- KNdTi2O6 (2 1 0) (space group #225): r2SCAN+rVV10 (remark: perhaps lowered by a distortion) surface energy 1.37 J/m²
- Sr3PbO4 (21-31) (space group #160): r2SCAN surface energy 0.61 J/m²
- BaPd2Sb2 (1 0 4) (space group #129): r2SCAN surface energy 0.72 J/m²
- ScZr4Os5 (4 0 -1) (space group #12): r2SCAN surface energy 2.85 J/m²
- SmHfZr4GeNbO16 (space group P2221), (021) surface: r2SCAN surface energy 1.40 J/m²
- CsAu3 (0001) (space group #166): r2SCAN+rVV10 surface energy 0.43 J/m²
- ZnGaSnAs3 (space group C2221), (111) surface: r2SCAN (remark: may be polar) surface energy 0.77 J/m²
- Zr2CN (space group P4/mmm), (110) surface: r2SCAN surface energy 1.56 J/m²
- MgHg2 (1 1 2) (space group #129): r2SCAN surface energy 0.40 J/m²
- CuAu2TaTe4 (space group P-42c), (001) surface: r2SCAN (remark: may be polar) surface energy 0.40 J/m²
- ZnSn(BO3)2 (space group R-3), (0001) surface: r2SCAN surface energy 0.92 J/m²
- digallium pentatelluride (Ga2Te5) (space group #14), (0 0 1) slab: r2SCAN+rVV10 surface energy 0.19 J/m²